At the r2SCAN level, Zn2Ga2S5 [P1] shows a formation energy per atom of -0.9 eV/atom.

According to r2SCAN, ZnMoN2 [R3m] has a magnetic moment per atom of 0.0 μB per atom.

At the HSE06 level, LiIO3 [Pnma] shows a calculated minimum direct band gap of 5.35 eV, a ρ of 4.91 g cm⁻³ and an energy relative to the most stable decomposition products of 41 meV atom⁻¹. In the lab, LiIO3 (α, hexagonal, P63) shows a density of 4.5 g/cm³ (293 K).

According to r2SCAN+rVV10, K8Hg3CdTe4 [Pm-3m] has a ρ of 4.62 g cm⁻³ and a cohesive energy (E_coh) of 2.17 eV/atom.

At the HSE06 level, Ca5Pb2O8 [Immm] shows a calculated electronic band gap of 2.2 eV.

At the QSGW with the vertex level, chalcopyrite BeSiAs2 [I-42d] shows a bandgap Eg (QSGW + vertex) of 2.00 eV and a minimum direct band gap from QSGW with vertex corrections of 2.03 eV.

According to r2SCAN+rVV10, Al2Nb3SeI13 [P1] has a formation energy per atom of -0.7 eV/atom.

According to HSE06, PbTiO3 [R-3] has a calculated minimum direct band gap of 3.79 eV and a calculated band-gap energy (incl. SOC) of 3.06 eV.